{"formula": "Ba2LaInTe5(010) surface", "sg": "Cmc21, orthorhombic", "case": "outermost layer LaTe, subsurface Te", "xc": "r2SCAN+rVV10", "filled surface states above valence top [eV]": 0.22, "tensile surface stress averaged over directions [N/m]": 0.5}
{"formula": "Li2B6O9F2", "sg": "Cc, monoclinic", "case": "magnesium at the lithium position, 4a site (0.08, 0.25, 0.17), most favorable growth conditions for the defect", "xc": "r2SCAN with HSE06 band edges", "formation energy with Fermi level in mid gap [eV]": 0.52}
{"formula": "Rb2Pb4O7(001) surface", "sg": "P-1, triclinic", "case": "outermost layer Pb, subsurface Pb and O, from the bulk band edges", "xc": "r2SCAN", "electron affinity [eV]": 4.2}
{"formula": "NdMn2Si2(001) surface", "sg": "I4/mmm, tetragonal", "case": "outermost layer half a layer of Nd, subsurface Si", "xc": "r2SCAN", "work function [eV]": 2.5}
{"formula": "La2Mn2O3Se2", "sg": "I4/mmm, tetragonal", "case": "neutral oxygen vacancy, under O-rich growth conditions, 2a site at x = 0, y = 0, z = 0", "xc": "r2SCAN", "defect formation energy [eV]": 5.0}
{"formula": "CuPt-ordered In0.5Ga0.5P", "case": "phosphorus vacancy, Wyckoff site 3a, x = 0, y = 0, z = 0.62", "xc": "r2SCAN with HSE06 band edges", "unpaired electrons (charge +1)": 0.00, "unpaired electrons (charge 0)": 1, "unpaired electrons (charge -1)": 0.00}
{"formula": "ZnSi0.75Ge0.25P2", "sg": "I-42d, tetragonal", "case": "substitutionally disordered alloy", "xc": "r2SCAN", "mean nearest neighbour distances (Ge–P) [Å]": 2.32, "mean nearest neighbour distances (Si–P) [Å]": 2.26}
{"formula": "Sr4CaO5", "sg": "I4/m", "case": "(110) surface, ending in SrO over SrO, from the bulk band edges", "xc": "r2SCAN", "electron affinity [eV]": 0.1}
{"formula": "La3Ni2B2N3(101) surface", "sg": "I4/mmm, tetragonal", "case": "outermost layer half a layer of N, subsurface La and Ni", "xc": "r2SCAN", "tensile surface stress averaged over directions [N/m]": -0.7}
{"formula": "Bi2MgO4(31-2) surface", "sg": "C2/m, monoclinic", "case": "outermost layer Bi, subsurface O, from the bulk band edges", "xc": "r2SCAN", "ionization potential [eV]": 5.4}
{"formula": "Cu2HgSnTe2.5S1.5", "sg": "I-42m", "case": "random alloy", "xc": "r2SCAN+rVV10", "mean nearest neighbour distances (Cu–Te) [Å]": 2.58, "mean nearest neighbour distances (Cu–S) [Å]": 2.30, "mean nearest neighbour distances (Hg–Te) [Å]": 2.80, "mean nearest neighbour distances (Hg–S) [Å]": 2.63, "mean nearest neighbour distances (Sn–Te) [Å]": 2.77, "mean nearest neighbour distances (Sn–S) [Å]": 2.49}
{"formula": "PSe(100) surface", "sg": "P21/c, monoclinic", "case": "outermost layer Se, subsurface 2 P", "xc": "r2SCAN+rVV10", "tensile surface stress averaged over directions [N/m]": 0.0}
{"formula": "Sr6SeS5", "sg": "C2/m, monoclinic", "case": "sulfur-on-selenium antisite, optimal growth conditions for forming the defect", "xc": "r2SCAN+rVV10 with HSE06 band edges", "formation energy with Fermi level at valence band top (charge 0) [eV]": -0.03}
{"formula": "rock salt strontium sulphide", "case": "Schottky pair", "xc": "RPA+ on HSE06's orbitals", "remark": "not checked against measurements", "formation energy (far apart and fully charged) [eV]": 5.83}
{"formula": "LaAuO3", "sg": "Pbcm, orthorhombic", "xc": "r2SCAN", "energy of formation [eV per atom]": -2.1}
{"formula": "Ba3Mn2IrO9", "sg": "R-3m, rhombohedral", "xc": "r2SCAN", "sizes of spin moments (with spin-orbit coupling, Mn) [μB]": 2.46}
{"formula": "ZrMn6Sn6(0001) surface", "sg": "P6/mmm, hexagonal", "case": "outermost layer half a layer of Sn, subsurface Sn", "xc": "r2SCAN", "tensile surface stress averaged over directions [N/m]": 1.1}
{"formula": "BaHfSi3O9", "sg": "P-6c2", "case": "(11-20) surface, ending in half a plane of Si2O4 over O, from the bulk band edges", "xc": "r2SCAN", "electron affinity [eV]": 2.5}
{"formula": "Y3ScO6", "sg": "Cmc21", "case": "interstitial O", "xc": "r2SCAN with HSE06 band edges", "transition level above valence band (+2/+1) [eV]": 0.49, "transition level below conduction band (+2/+1) [eV]": 4.90, "transition level above valence band (+1/0) [eV]": 0.99, "transition level below conduction band (+1/0) [eV]": 4.40, "transition level above valence band (0/-1) [eV]": 1.88, "transition level below conduction band (0/-1) [eV]": 3.51}
{"formula": "alpha-diplatinum silicide", "case": "dilute solid solution of antimony", "xc": "r2SCAN", "remark": "it replaces Si", "heat of solution at saturation [eV]": 0.90, "change of volume [Å³ per solute atom]": 11.9}
{"formula": "Sr6YRh(BO3)6", "sg": "R-3, rhombohedral", "case": "rhodium vacancy", "xc": "r2SCAN with HSE06 band edges", "remark": "further charges may be stable", "emission width at 300 K (electron capture at charge -2) [eV]": 0.84}
{"formula": "KY2CuS4(100) surface", "sg": "Cmcm, orthorhombic", "case": "outermost layer KY2CuS4, subsurface KY2CuS4", "xc": "r2SCAN", "calculated gap at face [eV]": 1.19}
{"formula": "2H-tungsten diselenide", "case": "hydrogen–hydrogen defect pair (H_i–H_i)", "xc": "HSE06", "net spin moment (charge +2) [μB]": 0, "net spin moment (charge 0) [μB]": 0}
{"formula": "monoclinic zirconium dioxide", "sg": "P21/c, monoclinic", "case": "hafnium–vacancy defect pair (Hf_Zr–V_O)", "xc": "HSE06", "remark": "shallow levels aren't counted", "highest stable charge [e]": 2, "lowest stable charge [e]": -1}